Calculated properties

| Crystal | Space group | Functional | Result |
|---|---|---|---|
| trigonal Pt3AgIn6 | P-3m1, no. 164 | PBEsol | magnetic moment 0.00 μB per atom |
| (10-10)-oriented trigonal Sc6Sn2O surface | P-3m1, no. 164 | r2SCAN | surface energy 1.12 J/m² |
| CsI2Cl5 | P-1 | r2SCAN+rVV10 | shear modulus 5 GPa; Young's modulus 14 GPa |
| rhombohedral Co3RhO6 | R3, no. 146 | r2SCAN | density 6.97 g/cm³; energy above competing phases 45 meV/atom; cohesive energy 4.86 eV/atom |